Computed values

Compound & Space group & Case & Theory & Remark & Result \\
\hline
La2Fe3 & P-3m1 & - & r2SCAN & - & calculated band gap 0.00 eV \\
LaAuSb & P63/mmc & Cd substituting for Sb, 1 in 12 & PBEsol & - & substitution energy 1.57 eV \\
MnSb2Te4 & P-1 & Cr substituting for Mn (site 2 of 2), 1 in 4 & r2SCAN & not the ground state & net spin moment of the cell 19 μB; largest spin moment on one atom 4.258 μB \\
CaZrIr₂Al(100) surface & I4̄m2 & 4.2 Å film & HSE06 & doubtful: it includes the strain energy of another functional's geometry & surface energy 1.39 J/m² \\
Nb3W4Mo4 & C2/m & - & PET-OMat-S (machine-learned potential) & without LO-TO splitting & top optical phonon 249 cm⁻¹ \\
Ru₂GeSi(110) surface & Fm3̄m & 4.2 Å film & HSE06 & doubtful: it includes the strain energy of another functional's geometry & surface energy 1.82 J/m² \\
Sc₄SeS₃ & Cmmm & substitutional P on the S site (site 1 of 2), 1 in 12 & PBEsol & - & density of states within about 0.4 eV of the Fermi level 0.472 states/eV per atom \\
HfZrSn & Pnma & (010) surface, 9.6 Å film & GAM & - & density of states within about 0.2 eV of the Fermi level 1.240 states/eV per atom \\
ScNbO₄ & Pnc2 & substitutional Ge on the Nb site, 1 in 8 & r²SCAN+rVV10 & - & net spin moment of the cell 1 μB; largest spin moment on one atom 0.256 μB \\
RhPt₈ & I4/mmm & - & r²SCAN+SOC & - & energy of formation 0.00 eV per atom \\
In₂Ga₆P₇As & Cm & - & PBEsol & - & calculated widest gap near the Fermi level 0.872 eV; calculated gap between filled and empty levels 0.872 eV \\
MgYPt₄Al₂(112̄0) surface & R3̄m & 4.3 Å film & PET-OMat-S (machine-learned potential) & - & surface energy 1.25 J/m² \\
Cu₂W₂O₇ & P1̄ & - & PBEsol & - & volume 12.1 Å³ per atom \\
In₅Al₂Sb₇ & P1 & substitutional Sn on the In site (site 1 of 3), 1 in 10 & HSE06 & - & calculated widest gap near the Fermi level 0.391 eV; calculated gap between filled and empty levels 0.000 eV \\
Fe₅Pt₄Pd & P4/mmm & - & EAM (force field) & - & lowest optical phonon at the zone centre (negative if imaginary) 40.89 cm⁻¹ \\
Ni₂AuZn & P4/mmm & - & HISS & doubtful: the cell isn't fully relaxed & calculated band gap 0.00 eV \\
Hg₂GeSiP₄ & I4̄ & substitutional Te on the P site, 1 in 20 & r2SCAN & doubtful & substitution energy 1.17 eV \\
Li7TaO6 & R3 & Si substituting for Li (site 3 of 3), 3.57% Si & WC & doubtful: differences from other cells or methods may come from unequal k-meshes, smearings or other settings & largest spin moment on one atom 0.577 μB \\
BaMgAg(001) surface & Pnma & 4.5 Å film & MACE-MPA-0 (machine-learned potential) & - & surface energy 0.38 J/m² \\
Si2Sb2Te3S3 & P1 & - & r²SCAN+D3(BJ) & - & volume 28.2 Å³ per atom \\
BaPd4BiP2 & P4/mmm & - & rMS-RPBEl & - & density of states within about 0.4 eV of the Fermi level 0.610 states/eV per atom \\
Sc3PdGa2 & - & (101) film, about 9 Å thick ({310} on the underlying cubic axes), with In for the outermost Ga & MS-PBEl & - & calculated band gap 0.00 eV \\
IrSbTe & Pca2₁ & - & PBEsol & doubtful & hole mass (harmonic mean over directions) 0.280 m_e \\
La₆RuSn₂(101̄0) surface & P6̄2m & 7.3 Å film & r2SCAN & - & density of states within about 0.2 eV of the Fermi level 1.184 states/eV per atom \\
MoCo₃Ge₄ & R3 & - & r2SCAN & - & density of states within about 0.4 eV of the Fermi level 0.578 states/eV per atom; spin polarisation near the Fermi level -31.73 %; largest spin moment on one atom 1.044 μB \\
In₂Ga₂P₃Sb & Cm & - & r2SCAN & - & lattice constant a 7.167 Å; lattice constant b 4.140 Å; lattice constant c 13.75 Å; density 4.825 g/cm³; mean distance to the nearest neighbour 2.486 Å; mean distance from In to its 4 nearest neighbours 2.548 Å \\
PtAg₂Cu₃(110) surface & Pmmm & 4.4 Å film & r2SCAN & - & mean distance to the nearest neighbour 2.552 Å; distance between the film's outermost nuclei 2.537 Å; shortest distance between two atoms 2.465 Å \\
Rh2O3(II)-type Al₂O₃ & - & substitutional H on the O site (site 1 of 2), 1 in 24 & r²SCAN+D3(BJ) & - & net spin moment of the cell 1 μB; largest spin moment on one atom 0.095 μB \\
Cs₂LiAgBr₄ & P4mm & - & N12 & - & median energy of the optical transitions 8.020 eV \\
K₃ZrTa₂O₉ & P3̄m1 & neutral K-site vacancy (site 2 of 2), 45-atom cell, from the pure elements & HSE06 & doubtful: it includes the strain energy of another functional's geometry & defect formation energy 5.38 eV \\
ScZrZn₂ & Fm3̄m & - & WC & - & density of states within about 0.2 eV of the Fermi level 0.933 states/eV per atom; mean Fermi velocity 2.491 10⁵ m/s \\
CsSc₂F₇ & Cmmm & substitutional Lu on the Sc site, 1 in 8 & HSE06 & - & lattice constant a 6.584 Å; lattice constant b 11.20 Å; lattice constant c 4.146 Å; mean distance from the doped site to its 7 nearest neighbours 2.186 Å; change in volume per atom 1.776 % \\